Simulation summary

- TiV2O7 [C2/c], (100) facet: r2SCAN γ_surf 0.35 J/m2
- LiV6Cu7 [C2/m], (001) facet: r2SCAN γ_surf 1.37 J/m2
- NaAgF2 [R-3m], (11-26) surface: r2SCAN γ_surf 0.50 J/m2
- MnRhP [P-62m], (20-21) facet, another termination: r2SCAN γ_surf 1.41 J/m2